Crystal	Symmetry	System	Method	Result	measured
ZnNbF6	P-1	-	r²SCAN+U	density 4.27 g cm⁻³	-
InNiTlI₆	P1̄	-	r²SCAN+U+rVV10	density 5.13 g cm⁻³; formation energy with respect to competing phases 31 meV per atom	-
ErYO₆Se	P2₁/c	-	r²SCAN+rVV10	density 6.27 g cm⁻³; formation energy with respect to competing phases -3 meV per atom	-
MgW2CoP4	P-3m1	-	r²SCAN+rVV10	density 8.20 g cm⁻³; formation energy with respect to competing phases 22 meV per atom; cohesive energy per atom 5.26 eV/atom; D(E_F) 0.41 per eV per atom	-
InNbWN4	Cc	-	DFT (r2SCAN)	density 8.50 g cm⁻³; formation energy with respect to competing phases 69 meV per atom; cohesive energy per atom 5.70 eV/atom	-
Sc₃LaO₆	Pbcm	no spin	r²SCAN+rVV10	density 4.89 g cm⁻³; cohesive energy per atom 7.25 eV/atom	-
Zn₂MnHf	R3̄m	-	DFT (r2SCAN)	density 9.56 g cm⁻³; formation energy with respect to competing phases 38 meV per atom; cohesive energy per atom 3.32 eV/atom; D(E_F) 0.39 per eV per atom	-
WSnZnSe₅	P1̄	-	r²SCAN+rVV10	density 6.65 g cm⁻³; formation energy with respect to competing phases 38 meV per atom; cohesive energy per atom 3.95 eV/atom; D(E_F) 0.03 per eV per atom	-
RhCo	P6₃/mmc	-	DFT (r2SCAN)	density 10.64 g cm⁻³; cohesive energy per atom 5.05 eV/atom; D(E_F) 0.783 per eV per atom	-
EuGe2-type strontium digermanide	-	-	DFT (r2SCAN)	density 5.08 g cm⁻³; formation energy with respect to competing phases -46 meV per atom; cohesive energy per atom 3.76 eV/atom; D(E_F) 0.09 per eV per atom	-
Zr₃MnN₅	C2/m	-	r²SCAN+rVV10	density 6.39 g cm⁻³; formation energy with respect to competing phases 35 meV per atom; cohesive energy per atom 6.61 eV/atom; D(E_F) 0.09 per eV per atom	-
Al₂Mn₅Si₃	P4/m	-	DFT (r2SCAN)	density 5.43 g cm⁻³; formation energy with respect to competing phases 61 meV per atom; cohesive energy per atom 4.02 eV/atom; D(E_F) 0.54 per eV per atom	-
CoSbO₃	P2₁	-	r²SCAN+U+rVV10	density 6.41 g cm⁻³; formation energy with respect to competing phases 122 meV per atom	-
2H-tungsten telluride	-	no spin	r²SCAN+rVV10	density 9.46 g cm⁻³; cohesive energy per atom 4.55 eV/atom	WTe2 (orthorhombic, Pmn21): density 9.49 g/cm³
Ga₂Zn₂O₅	P6₃/mmc	-	DFT (r2SCAN)	density 5.94 g cm⁻³; formation energy with respect to competing phases 90 meV per atom; cohesive energy per atom 4.37 eV/atom	-
AlIn₇Fe₆O₂₁	P6₃/m	-	r²SCAN+U	density 6.10 g cm⁻³; formation energy with respect to competing phases 14 meV per atom	-
Ga₂GeO₅	P2/m	-	DFT (r2SCAN)	density 5.79 g cm⁻³; formation energy with respect to competing phases 9 meV per atom; cohesive energy per atom 4.95 eV/atom	Ga2GeO5 (Pnnm): density 4.98 g/cm³
WMg₃P₄	P1̄	-	r²SCAN+rVV10	density 4.38 g cm⁻³; formation energy with respect to competing phases 163 meV per atom; cohesive energy per atom 4.01 eV/atom; D(E_F) 0.16 per eV per atom	-
Ga₁₀MnLa₂	I4/mmm	-	DFT (r2SCAN)	density 6.75 g cm⁻³; cohesive energy per atom 3.50 eV/atom; D(E_F) 0.281 per eV per atom	-
Co₂Ni₂SeS₇	P1	-	DFT (r2SCAN)	density 4.94 g cm⁻³; formation energy with respect to competing phases 22 meV per atom; cohesive energy per atom 3.91 eV/atom; D(E_F) 0.19 per eV per atom	-
Ga3WN5	R3m	-	DFT (r2SCAN)	density 7.68 g cm⁻³; formation energy with respect to competing phases 216 meV per atom; cohesive energy per atom 4.87 eV/atom	-
ZrMgN₂	R3̄m	-	DFT (r2SCAN)	density 5.20 g cm⁻³; cohesive energy per atom 5.84 eV/atom	-
nickel(II) pyrophosphate	P3̄1m	-	r²SCAN+U	density 3.75 g cm⁻³; formation energy with respect to competing phases 27 meV per atom	Ni2P2O7 (β, C2/m): density 4.1698 g/cm³ (single crystal, 853 K, X-ray density, high-temperature Weissenberg X-ray)
VNiSi	P-62m	-	DFT (r2SCAN)	density 6.25 g cm⁻³; formation energy with respect to competing phases -55 meV per atom; cohesive energy per atom 5.28 eV/atom; D(E_F) 0.11 per eV per atom	-